Calculated properties

## Y2CI (space group P63/mmc)
r2SCAN+rVV10 results
ρ: 5.87 g/cm^3
signed distance to the hull of all other phases (positive above): -39 meV atom⁻¹
E_coh per atom: 5.43 eV per atom
DOS at the Fermi level: 0.55 per eV per atom